Calculated properties

When an O atom (neighbours Zn at 1.90 Å (which has 3 O), Zn at 1.95 Å (4 O), In at 2.14 Å (6 O); 2.79 Å from the defect) at an O vacancy (charge +1; the missing O was bonded to 1 In and 3 Zn; nearest metals Zn at 1.7 Å, Zn at 1.7 Å, Zn at 1.9 Å, In at 2.4 Å and Ga at 3.6 Å) in amorphous In-Ga-Zn oxide (In:Ga:Zn = 1:1:4) is calculated with LAK on r²SCAN geometries (remark: a learned potential made the glass; this form is never the stable one in HSE06), the s-orbital spin population in the atom's PAW sphere is 0.008 electrons and the p-electron spin moment of the atom within its PAW sphere is 0.078 electrons.
We ran r²SCAN on the Ca-Mg-Pb compound CaMgPb (space group Pnma, no. 62) (lattice constants ordered as b < a < c) and found that its unit-cell parameter a is 7.934 Å, its length of lattice vector b is 4.727 Å and its unit-cell edge length c is 8.881 Å.
When the oxidative attack of H2O2 in water on the Si–Si bond of Si(OH)F-Si at a (100)-type edge of the hydrogen-terminated Si10 cage model of silicon (microsolvated by 3 additional H2O, c(etchant) = 1 mol/L, oxidation in multiple steps) is calculated with B3LYP-D4/C-PCM (remark: this method missed its lab check), the Gibbs free energy rise ΔG (25 °C, between the two barrier-defining points of ωB97M-V) is 68.3 kJ/mol.
We ran CCSD(T)//PBE0-D3(BJ) on the gas-phase reaction SnCl3(OMe) → SnHCl3 + HCHO (remark: not checked against measurements) and found that its one-step activation enthalpy at 298 K is 234.3 kJ/mol.
When V_{In} in c-indium sesquioxide (6-fold O-coordinated In site, mean distance 2.18 Å, total magnetic moment 1 μB for q = -2 and 0 μB for q = -3, metastable configuration for q = -2) is calculated with r²SCAN + one-dimensional multiphonon theory with HSE06 coupling (remark: one charge is never the lowest (negative U); the host also self-traps holes; from an extrapolated curve; other routes probably dominate; such values missed their lab check badly, and real capture can be far faster), the hole capture cross-section σ_p at 300 K via direct multiphonon emission, defect charge q = -3 before capture is 4.6e-17 cm².
When a slab model of the monoclinic HfO2 (111) surface (P21/c, free-standing, 5 cation layers) (+1.5% equibiaxial strain, adsorbate-free) is calculated with r²SCAN+rVV10 (remark: not checked against measurements), the ⟨d_M–O⟩ for surface μ_2-O is 2.00 Å, the Bader partial charge averaged over surface oxygen atoms bridging 2 cations is -1.26 e, the ⟨d_M–O⟩ for surface μ_3-O is 2.15 Å, the Bader partial charge averaged over surface oxygen atoms bridging 3 cations is -1.33 e, the ⟨d_M–O⟩ for surface μ_4-O is 2.21 Å and the Bader partial charge averaged over surface oxygen atoms bridging 4 cations is -1.34 e.
We ran HSE06 on an added O atom (bonded to 2 Si at 1.60 to 1.66 Å with an angle of 130°; 4.1 Å into the amorphous SiO2 from the interface) at interstitial O (charge -2; 4.1 Å into the amorphous SiO2 from the interface) in a stack of o-HfO2(100) on a-SiO2 (remark: one small model of the interface; atoms move off their sites) and found that its oxygen partial atomic charge (IAO scheme, ground state) is -0.92 e.
We ran LAK on r²SCAN geometries on heavily arsenic-doped 3C-SiC (F-43m, doping concentration 3.0×10²¹ cm⁻³, 6.25% C-site substitution) (periodic neutral impurities, r2SCAN lattice of the undoped host, spin-orbit coupling neglected) (remark: not checked against measurements) and found that its computed energy gap of the pure host crystal is 2.134 eV.
We ran PBE0-D3(BJ)//ωB97X-D3(BJ) on the oxidative addition RhCl(CO)2(g) + NH3(g) → RhH(NH2)Cl(CO)2(g) (remark: the same calculation in ωB97M-V missed its lab check on activation energies) and found that its ΔH‡(298 K) relative to separated reactants on the singlet surface is 52.7 kJ/mol.
We ran LAK on r²SCAN geometries on an In atom (bonded to 5 O and 1 H; to 6 O without the defect; 2.28 Å from the defect) at an O vacancy holding two H (charge +2; as one H on metal and a hydroxyl; the missing O was bonded to 3 In; nearest metals In at 2.1 Å, In at 2.1 Å, In at 2.3 Å, In at 3.4 Å and In at 3.6 Å) in amorphous In-Zn oxide (In:Zn = 5:1) (remark: such values missed their lab check, which had only other elements; a learned potential made the glass; includes a lasting rearrangement of the glass; the sign means little, as η is near 1) and found that its ¹¹⁵In C_Q is 154 MHz.
We ran r²SCAN on a Zn atom (bonded to 4 O; to 5 O without the defect; 3.68 Å from the defect) at an O vacancy (charge +2; the missing O was bonded to 3 In and 1 Zn; nearest metals In at 2.2 Å, In at 2.4 Å, Zn at 2.5 Å, In at 2.5 Å and Zn at 3.1 Å) in InGaZnO4 (amorphous) (remark: not checked against measurements; a learned potential made the glass; without the cell's charged background, about 0.2 eV higher per unit of positive charge; with the core hole its sign may differ) and found that its Zn 1s binding energy shift in the initial-state approximation, relative to the Zn mean in the pristine film is 0.48 eV and its ΔE_B(Zn 1s, initial state) with respect to the same site in the defect-free cell is 0.32 eV.
When gaseous BBr3(SMe2) (name: tribromo(dimethyl sulfide)boron) is calculated with ωB97M-V//ωB97X-D3(BJ), the S 3p AO contribution to the excess-electron MO (fragmented anion) is 79 %, the Br 4p AO contribution to the excess-electron MO (fragmented anion) is 14 %, the H 1s AO contribution to the excess-electron MO (fragmented anion) is 4 % and the RMS radius of the excess-electron orbital in the fragmented anion is 1.8 Å.
We ran rev-vdW-DF2 on the surface reaction CH3_ads → CH2_ads + H_ads on CoAl(110), Al/Co termination (remark: this method missed its lab check) and found that its forward activation barrier from the adsorbed reactant is 0.39 eV.
When surface decomposition of AlClI* to AlCl* + I* on the Al termination of θ-CuAl2(001) is calculated with rev-vdW-DF2 (remark: this method puts whole depositions too far uphill), the Δ_rE for separately adsorbed species is 0.16 eV.
We ran rev-vdW-DF2 on Ga2I6 in the solid state (molecular solid, P21/c, 2 f.u. per primitive cell) (remark: this method missed its lab check on differences between like compounds; melting and decomposition are ignored; this functional's sublimation energies depend on the pseudopotentials) and found that its vapour pressure at 25 °C expressed as log₁₀(p/Pa) is -2.8, its vapour pressure at 100 °C expressed as log₁₀(p/Pa) is 0.6, its vapour pressure at 150 °C expressed as log₁₀(p/Pa) is 2.2, its vapour pressure at 200 °C expressed as log₁₀(p/Pa) is 3.4 and its temperature for a sublimation pressure of 1 Torr is 422 K.
When SiGe (F-43m) with 6.25% of the Si atoms replaced by Pb (1.5×10²¹ cm⁻³) (ordered alloy supercell, periodic charge-neutral doping, pristine r2SCAN lattice constants, SOC not included) is calculated with HSE06 on r²SCAN geometries (remark: not checked against measurements), the height of the L valley above the bottom of the conduction band in the pure host is 0.426 eV and the doping-induced shift of the L valley relative to the conduction band edge is 0.006 eV.
We ran r²SCAN+rVV10 on Nb on free-standing 1L h-BN with an H-passivated single-ring hexavacancy, one H on each of its 6 edge atoms (at the top of the penetration barrier) and found that its atom–sheet distance, measured from the sheet's mid-plane is 0.09 Å, its q_Bader(Nb) is 0.78 e, its Hirshfeld atomic spin moment, Nb is 2.42 μ_B, its total magnetization is 3 μ_B, its distance of closest approach between Nb and H atoms is 1.82 Å and its distance of closest approach between Nb and B atoms is 2.20 Å.
When gaseous ZrCl3(NCO) (name: trichloro(isocyanato)zirconium) is calculated with binary-encounter-Bethe (BEB) theory on Hartree-Fock orbitals with an ωB97M-V threshold (remark: not checked against measurements; Hartree-Fock's electronic state may differ from DFT's), the total electron-impact ionization cross section at the peak is 16.0 Å² and the electron kinetic energy at the ionisation cross-section peak (E_peak) is 80 eV.
When gaseous GaH(OtBu)⁺ (singlet, cation of: (tert-butoxo)hydridogallium) is calculated with ωB97X-D3(BJ), the q_Hirshfeld(Ga) is 0.86 e, the Hirshfeld charge q of the H atom bonded only to the central Ga is 0.01 e and the Hirshfeld (stockholder) charge of the t-butoxy moiety is 0.13 e.
When the gas-phase reaction MnCp(C2H4)(CO)2 → MnCp(C2H4)(CO) + CO is calculated with a collision-limit estimate on CCSD(T)//PBE0-D3(BJ) (remark: not checked against measurements), the upper limit of log10 k∞ (k∞ in s⁻¹) at 200 °C is 0.6, the upper limit of log10 k∞ (k∞ in s⁻¹) at 300 °C is 3.8 and the upper limit of log10 k∞ (k∞ in s⁻¹) at 400 °C is 6.1.
When the gas-phase reaction e + TaF5(C2H4) → TaF4(C2H4) + F⁺ + 2e is calculated with ωB97M-V//ωB97X-D3(BJ) (remark: not checked against measurements), the 0 K thermochemical threshold energy is 23.15 eV.
We ran HSE06-D3(BJ)//r²SCAN+rVV10 on bis(ethylbenzene)molybdenum adsorbed on amorphous SiO2 surface bearing 4.1 OH groups per nm² (A = 1.45 nm² per cell) (remark: not checked against measurements; one patch of a glass that a learned potential made; the slab has a lower form) and found that its adsorption energy of the intact molecule, negative when bound is -1.32 eV.
We ran ωB97M-V//ωB97X-D3(BJ) on the gas-phase dissociative electron attachment e⁻ + Cr(acac)3 → Cr(acac)2⁻ + acac (acac: acetylacetonato) (remark: not checked against measurements; spin-contaminated) and found that its 0 K thermochemical threshold energy is 3.16 eV.
When the reaction Al(OCH3)2* + F* → Al vacancy + AlF(OCH3)2(g) at a top Al atom (originally bonded to 4 F and 2 O) on amorphous-phase AlOF (reconstructed surface, 1.39 nm² cell) is calculated with ωB97M-V//r²SCAN+rVV10 (remark: not checked against measurements; one site of one small amorphous model), the desorption energy of the etching product is 6.28 eV.
We ran r²SCAN on a Zn atom (bonded to 4 O; 3.60 Å from the defect) at an O vacancy holding one H (charge +1; as H on metal; the missing O was bonded to 2 Ga and 1 Zn; nearest metals Ga at 2.0 Å, Ga at 2.0 Å, Zn at 2.9 Å, Ga at 3.2 Å and Ga at 3.3 Å) in amorphous In-Ga-Zn-O (In:Ga:Zn = 1:3:2) (remark: such values missed their lab check; a learned potential made the glass) and found that its C_Q(⁶⁷Zn) is -21.8 MHz and its quadrupolar asymmetry parameter η_Q is 0.37.
We ran rev-vdW-DF2 on NO adsorbed on the Mo(321) surface (remark: this method missed its lab check; some starts fell apart, so it may be short-lived) and found that its adsorption energy (negative values indicate binding) is -3.62 eV and its E_form (ref. NH3(g), H2O(g), H2(g)) is 0.59 eV.
We ran optB88-vdW//rev-vdW-DF2 on CH3CH2CHCH2 adsorbed on Si-terminated PtSi(011) (axes b < a < c) (remark: the same calculation in rev-vdW-DF2 missed its lab check on binding energies) and found that its harmonic Gibbs free energy of adsorption at 10 Pa and 200 °C is -0.43 eV, its harmonic Gibbs free energy of adsorption at 10 Pa and 300 °C is -0.15 eV and its harmonic Gibbs free energy of adsorption at 10 Pa and 400 °C is 0.13 eV.
When the gas-phase dissociative ionization e⁻ + SiH2(NEt2)2 → SiH2(NEt2) + NEt2⁺ (rearranged) + 2 e⁻ is calculated with PBE0-D3(BJ)//ωB97X-D3(BJ) (remark: not checked against measurements), the 0 K thermochemical threshold energy is 8.89 eV.
When Sn_{As} in alpha-arsenic(III) selenide (4e position, CN = 3 (Se), average neighbour distance 2.42 Å) is calculated with r²SCAN+rVV10, the unpaired electron number in the q = +1 state is 0.0, the unpaired electron number in the q = 0 state is 1, the unpaired electron number in the q = -1 state is 0.0 and the local magnetic moment on the Sn atom in charge state 0, within its PAW sphere is 0.21 μ_B.
When an O atom (bonded to O, and to 2 Rh of the surface) of intact adsorbed O2 on clean Rh(111) surface (adsorbed at an areal density of 1.01/nm²) is calculated with r²SCAN+rVV10, the bond distance R(O–O) is 1.41 Å, the O–Rh bond length to the surface is 2.08 Å and the z coordinate relative to the highest non-hydrogen atom of the slab without adsorbate is 1.6 Å.
When the reaction SiHN(C(CH3)(NCH3))(CH3)* → Me-amd* + SiH* on Ru(0001) (Me-amd: N,N'-dimethylacetamidinate) is calculated with r²SCAN+rVV10//rev-vdW-DF2 (remark: not checked against measurements), the Δ_rE for separately adsorbed species is -0.17 eV.
When the etch step HF(g) → F (on 1 Pt) + H (on 1 O) (HF splitting its H-F bond, starting over Pt and O) on Pt(111), with a quarter layer of O in fcc hollows (2×2) (surface area of 1.07 nm² per cell) is calculated with transition-state theory on rev-vdW-DF2//r²SCAN+rVV10 (remark: not checked against measurements; its electronic state is in doubt), the log10(rate/s⁻¹) per free site, from the gas at 1 Torr and 25 °C is 1.4, the log10(rate/s⁻¹) per free site, from the gas at 1 Torr and 250 °C is 2.0, the log10(rate/s⁻¹) per free site, from the gas at 1 Torr and 600 °C is 2.4, the common logarithm of the elementary-step rate constant in s⁻¹ at 25 °C, referenced to the adsorbed state is 7.4 and the common logarithm of the elementary-step rate constant in s⁻¹ at 250 °C, referenced to the adsorbed state is 9.3.